Ti₅In₂C₃ (R3̄m)
functional: r²SCAN
electric field gradient Vzz at In: -23.3 ×10²¹ V/m²
asymmetry parameter η of the In EFG tensor: 0.00
In quadrupolar coupling constant CQ (absolute value): 435 MHz
highest-frequency In NQR line: 72.6 MHz

Cs2Ga3(As3O10)(AsO4)2 (C2/c)
functional: r²SCAN
electric field gradient Vzz at Cs: -11.3 ×10²¹ V/m²
asymmetry parameter η of the Cs EFG tensor: 0.35
Cs quadrupolar coupling constant CQ (absolute value): 0.940 MHz
highest-frequency Cs NQR line: 0.199 MHz

NaSbCl₂F₄ (P4₂/m)
functional: r²SCAN
electric field gradient Vzz at Na: 0.55 ×10²¹ V/m²
asymmetry parameter η of the Na EFG tensor: 0.00
Na quadrupolar coupling constant CQ (absolute value): 1.39 MHz
highest-frequency Na NQR line: 0.693 MHz
electric field gradient Vzz at Sb: -7.06 ×10²¹ V/m²
asymmetry parameter η of the Sb EFG tensor: 0.12

CaMn4O8 (R-3m)
functional: r2SCAN+U
electric field gradient Vzz at Ca: -6.07 ×10²¹ V/m²
asymmetry parameter η of the Ca EFG tensor: 0.00
Ca quadrupolar coupling constant CQ (absolute value): 5.99 MHz
highest-frequency Ca NQR line: 1.28 MHz

AgPt2Se4 (P2/m)
functional: r²SCAN
electric field gradient Vzz at Ag: -8.25 ×10²¹ V/m²
asymmetry parameter η of the Ag EFG tensor: 0.39

Sc2Nb4In3C3 (C2/c)
functional: r²SCAN
electric field gradient Vzz at Sc: 1.54 ×10²¹ V/m²
asymmetry parameter η of the Sc EFG tensor: 0.51
Sc quadrupolar coupling constant CQ (absolute value): 8.17 MHz
highest-frequency Sc NQR line: 1.70 MHz

kesterite Cu₂MgSnSe₄
functional: r²SCAN
electric field gradient Vzz at Se: 27.5 ×10²¹ V/m²
asymmetry parameter η of the Se EFG tensor: 0.17

KOsF₆ (R3̄)
functional: r²SCAN
electric field gradient Vzz at K: 1.16 ×10²¹ V/m²
asymmetry parameter η of the K EFG tensor: 0.00
K quadrupolar coupling constant CQ (absolute value): 1.69 MHz
highest-frequency K NQR line: 0.846 MHz
electric field gradient Vzz at F: 13.7 ×10²¹ V/m²
asymmetry parameter η of the F EFG tensor: 0.09

La₄Ir₂Te (R3̄m)
functional: r2SCAN+rVV10
electric field gradient Vzz at Te: 5.82 ×10²¹ V/m²
asymmetry parameter η of the Te EFG tensor: 0.00

Hf₂TaFe₅B₂ (P4/mbm)
functional: r²SCAN
electric field gradient Vzz at Hf: 7.55 ×10²¹ V/m²
asymmetry parameter η of the Hf EFG tensor: 0.50
Hf quadrupolar coupling constant CQ (absolute value): 616 MHz
highest-frequency Hf NQR line: 128 MHz
electric field gradient Vzz at Ta: -4.78 ×10²¹ V/m²
asymmetry parameter η of the Ta EFG tensor: 0.00

Ho2RhGe2 (C2/m)
functional: r²SCAN
electric field gradient Vzz at Rh: 8.69 ×10²¹ V/m²
asymmetry parameter η of the Rh EFG tensor: 0.34

LiPb2BrCl4 (C2/m)
functional: r2SCAN+rVV10
electric field gradient Vzz at Li: 0.061 ×10²¹ V/m²
asymmetry parameter η of the Li EFG tensor: 0.66
Li quadrupolar coupling constant CQ (absolute value): 0.059 MHz
highest-frequency Li NQR line: 0.032 MHz
electric field gradient Vzz at Pb: 14.5 ×10²¹ V/m²
asymmetry parameter η of the Pb EFG tensor: 0.17

SrRh₄B₄ (P4₂/n)
functional: r²SCAN
electric field gradient Vzz at Sr: 7.87 ×10²¹ V/m²
asymmetry parameter η of the Sr EFG tensor: 0.00
Sr quadrupolar coupling constant CQ (absolute value): 58.1 MHz
highest-frequency Sr NQR line: 9.68 MHz
electric field gradient Vzz at Rh: 4.23 ×10²¹ V/m²
asymmetry parameter η of the Rh EFG tensor: 0.63

Sr₂Au₃Ga₄Sb (P4̄m2)
functional: r²SCAN
electric field gradient Vzz at Sr: 2.61 ×10²¹ V/m²
asymmetry parameter η of the Sr EFG tensor: 0.80
Sr quadrupolar coupling constant CQ (absolute value): 19.3 MHz
highest-frequency Sr NQR line: 3.04 MHz
electric field gradient Vzz at Sb: -23.5 ×10²¹ V/m²
asymmetry parameter η of the Sb EFG tensor: 0.00

CuAlSnS₄ (Imma)
functional: r²SCAN
electric field gradient Vzz at Cu: 0.26 ×10²¹ V/m²
asymmetry parameter η of the Cu EFG tensor: 0.98
Cu quadrupolar coupling constant CQ (absolute value): 1.36 MHz
highest-frequency Cu NQR line: 0.782 MHz
electric field gradient Vzz at Al: 0.23 ×10²¹ V/m²
asymmetry parameter η of the Al EFG tensor: 0.73

AcAlNpO₆ (P312)
functional: r2SCAN+U
electric field gradient Vzz at Al: -0.22 ×10²¹ V/m²
asymmetry parameter η of the Al EFG tensor: 0.00
Al quadrupolar coupling constant CQ (absolute value): 0.765 MHz
highest-frequency Al NQR line: 0.230 MHz
electric field gradient Vzz at Ac: -27.8 ×10²¹ V/m²
asymmetry parameter η of the Ac EFG tensor: 0.00

LiMgScBr₆ (P3̄1c)
functional: r2SCAN+rVV10
electric field gradient Vzz at Li: -0.017 ×10²¹ V/m²
asymmetry parameter η of the Li EFG tensor: 0.00
Li quadrupolar coupling constant CQ (absolute value): 0.017 MHz
highest-frequency Li NQR line: 0.008 MHz
electric field gradient Vzz at Mg: 0.008 ×10²¹ V/m²
asymmetry parameter η of the Mg EFG tensor: 0.00

BaMg2As2 (I4/mmm)
functional: r2SCAN+rVV10
electric field gradient Vzz at Ba: 0.97 ×10²¹ V/m²
asymmetry parameter η of the Ba EFG tensor: 0.00
Ba quadrupolar coupling constant CQ (absolute value): 5.53 MHz
highest-frequency Ba NQR line: 2.77 MHz
electric field gradient Vzz at Mg: 0.39 ×10²¹ V/m²
asymmetry parameter η of the Mg EFG tensor: 0.00

Gd(IO3)3 (P21/c)
functional: r²SCAN
electric field gradient Vzz at Gd: 11.4 ×10²¹ V/m²
asymmetry parameter η of the Gd EFG tensor: 0.59
Gd quadrupolar coupling constant CQ (absolute value): 349 MHz
highest-frequency Gd NQR line: 184 MHz

La5PtIn2 (Pbam)
functional: r²SCAN
electric field gradient Vzz at In: 5.75 ×10²¹ V/m²
asymmetry parameter η of the In EFG tensor: 0.51
In quadrupolar coupling constant CQ (absolute value): 107 MHz
highest-frequency In NQR line: 17.5 MHz

Ag2CuAsO4 (P1)
functional: r²SCAN
electric field gradient Vzz at Cu: 2.61 ×10²¹ V/m²
asymmetry parameter η of the Cu EFG tensor: 0.67
Cu quadrupolar coupling constant CQ (absolute value): 13.9 MHz
highest-frequency Cu NQR line: 7.43 MHz
electric field gradient Vzz at As: 3.10 ×10²¹ V/m²
asymmetry parameter η of the As EFG tensor: 0.87

FePt2 (C2/m)
functional: r²SCAN
electric field gradient Vzz at Fe: 2.66 ×10²¹ V/m²
asymmetry parameter η of the Fe EFG tensor: 0.29

Au8In2Al (C2/m)
functional: r²SCAN
electric field gradient Vzz at In: -7.21 ×10²¹ V/m²
asymmetry parameter η of the In EFG tensor: 0.91
In quadrupolar coupling constant CQ (absolute value): 135 MHz
highest-frequency In NQR line: 20.9 MHz
electric field gradient Vzz at Al: -0.78 ×10²¹ V/m²
asymmetry parameter η of the Al EFG tensor: 0.95

IrPt₆Zn (C2/m)
functional: r²SCAN
electric field gradient Vzz at Zn: -0.29 ×10²¹ V/m²
asymmetry parameter η of the Zn EFG tensor: 0.15
Zn quadrupolar coupling constant CQ (absolute value): 0.858 MHz
highest-frequency Zn NQR line: 0.256 MHz